First-principles data

Task: estimate the GGA-PBEsol result for neutral antisite aluminum on the copper sublattice (AlCu) in orthorhombic Ti2CuAl in Pmmm (calculated in a cell of 32 atoms).
Answer: mean density of states in a window of roughly ±0.4 eV centred on E_F 0.905 states/eV per atom